DFT results

Task: estimate the DFT (PBEsol) result for CsRbCd2Br6 in Fm-3m.
Answer: bulk modulus 30 GPa

Q: What does PET-MAD-S 1.6 (machine-learned potential) give for VMoGe<sub>4</sub> in No. 11?
A: The bulk modulus is 151 GPa.

Task: estimate the PET-MAD-S 1.6 (machine-learned potential) result for AlGa<sub>3</sub>As<sub>3</sub>Sb in No. 25.
Answer: bulk modulus 61 GPa

Task: estimate the MACE-MPA-0 (machine-learned potential) result for Co<sub>4</sub>PdPtNi<sub>8</sub> in No. 10.
Answer: bulk modulus 205 GPa